Calculated properties

| Formula | Symmetry | System | Theory | Remark | ΔE_sub [eV] |
|---|---|---|---|---|---|
| FeSi-type PdAl | - | Ir atom occupying an Al lattice site (Ir(Al)), substitution level 1/16 | r²SCAN | - | 2.8 |
| Hg2Ge2P3As | C2 | S substituting for P (site 2 of 2), 1 in 12 | PBEsol | doubtful | 0.0 |
| NaLiPo | P4/nmm | P atom occupying a Po lattice site (P(Po)), substitution level 1/8 | PBEsol | - | 1.9 |
| RhGe4 (rhodium germanide) | P3121 | In atom occupying a Ge lattice site (In(Ge)) (site 1 of 3), substitution level 1/24 | r²SCAN | - | 0.1 |
| alpha-copper indium diselenide | - | Hf atom occupying an In lattice site (Hf(In)), substitution level 1/8 | PET-MAD-S 1.6 (machine-learned potential) | - | -0.8 |
| Ga4Al2N5P | R3 | C atom occupying a N lattice site (C(N)) (site 3 of 3), substitution level 1/10 | MS-B86bl | doubtful: it includes the strain energy of another functional's geometry | 2.8 |
| hexagonal WSi2 | P6222 | C substituting for Si, 1 in 18 | PET-OMAD-S (machine-learned potential) | - | 3.5 |
| InGa3As2Sb2 | C2 | Ti atom occupying an In lattice site (Ti(In)), substitution level 1/4 | HSE06 | - | 0.2 |
| MgNi2Sb | Fm-3m | Pd substituting for Ni, 1 in 16 | r2SCAN+rVV10 | - | -0.6 |
| TiNbCAs | P-3m1 | N atom occupying a C lattice site (N(C)) (next to 6 Nb), substitution level 1/8 | OFR2 | doubtful: it includes the strain energy of another functional's geometry | -0.7 |
| In4Ga4P3As5 | P3m1 | Si substituting for Ga (site 3 of 4), 1 in 12 | MACE-MPA-0+D3(BJ) (machine-learned potential) | - | 0.9 |
| CsCl-type PdCu | - | Zr atom occupying a Pd lattice site (Zr(Pd)), substitution level 1/16 | r2SCAN+SOC | doubtful: it includes the strain energy of another functional's geometry | -1.5 |
| In2Ga2P3As | Fmm2 | Al atom occupying a Ga lattice site (Al(Ga)), substitution level 1/8 | HSE06 | - | -0.4 |
| PtTe (platinum telluride) | R-3m | Ru atom occupying a Pt lattice site (Ru(Pt)), substitution level 1/14 | rVV10 | doubtful | 1.3 |
| In3AlN2As2 | Cm | Sn atom occupying an In lattice site (Sn(In)) (next to 1 N), substitution level 1/12 | r²SCAN | - | 0.4 |
| IrCoCuSi (iridium cobalt copper silicide) | F-43m | Au atom occupying a Cu lattice site (Au(Cu)), substitution level 1/8 | r2SCAN+rVV10+SOC | - | 2.1 |
| NbW2S3Se3 | P3m1 | vanadium atom occupying a Nb lattice site, substitution level 1/4 | HSE06+D3(BJ) | - | -0.1 |
| double perovskite Ba2YSbO6 | - | Ti atom occupying an Y lattice site (Ti(Y)), substitution level 1/4 | PET-OMat-S+D3(BJ) (machine-learned potential) | - | 2.0 |
| RaAs3 (radium arsenide) | C2/m | Rb atom occupying a Ra lattice site (Rb(Ra)), substitution level 1/8 | HSE06 | doubtful: it includes the strain energy of another functional's geometry | 1.6 |
| Mg-Y-Cu compound Mg4YCu | Cmmm | Cd atom occupying a Mg lattice site (Cd(Mg)) (site 2 of 6), substitution level 1/32 | PET-OMat-S (machine-learned potential) | - | -0.3 |
| Mg2Pb3S5 (magnesium lead sulfide) | C2/m | Bi atom occupying a Mg lattice site (Bi(Mg)), substitution level 1/6 | rev-vdW-DF2 | doubtful: it includes the strain energy of another functional's geometry | 2.7 |
| Li3ClI2 | Imm2 | Te substituting for I, 1 in 10 | PBEsol | - | 2.5 |
| Te2O3F2 | P-1 | Se atom occupying an O lattice site (Se(O)) (site 3 of 3), substitution level 1/12 | optB88-vdW | doubtful: it includes the strain energy of another functional's geometry | 3.4 |
| YbMnSb2 (ytterbium manganese antimonide) | P4/nmm | Mo atom occupying a Mn lattice site (Mo(Mn)), substitution level 1/8 | BEEF-vdW | doubtful: it includes the strain energy of another functional's geometry | 0.1 |
| Sn3Ge13 | Cm | Sb substituting for Sn (site 1 of 3), 1 in 6 | MS-B86bl | doubtful: it includes the strain energy of another functional's geometry | 0.1 |
| double perovskite Ba2NiOsO6 | - | N atom occupying an O lattice site (N(O)), substitution level 1/24 | r²SCAN | - | 3.0 |
| Ga8Te4SeS3 | Pm | Bi atom occupying a Te lattice site (Bi(Te)) (site 4 of 4), substitution level 1/8 | r2SCAN+D3(BJ) | doubtful | 1.5 |
| Ti-Sn compound Ti3Sn | Pm-3m | Fe atom occupying a Ti lattice site (Fe(Ti)), substitution level 1/24 | HSE06 | doubtful | -2.2 |
| CdHgTe2 | I-42d | Ga substituting for Cd, 1 in 8 | r²SCAN | doubtful | 0.8 |
| orthorhombic lanthanum manganite | - | Ni atom occupying a Mn lattice site (Ni(Mn)), substitution level 1/8 | BEEF-vdW | doubtful: it includes the strain energy of another functional's geometry | 1.9 |
| Ba-Zn compound BaZn2 | Imma | La atom occupying a Ba lattice site (La(Ba)), substitution level 1/8 | MS-B86bl | doubtful: it includes the strain energy of another functional's geometry | -0.4 |
| Ta-Ru compound Ta3Ru | P4/mmm | Au atom occupying a Ru lattice site (Au(Ru)), substitution level 1/8 | MACE-MPA-0 (machine-learned potential) | - | 1.5 |